Computed values

Task: estimate the DFT-LDA result for PtMoSeTe<sub>3</sub> in P3m1, No. 156.
Answer: average DOS within approximately ±0.2 eV of the Fermi level 0.427 states/eV per atom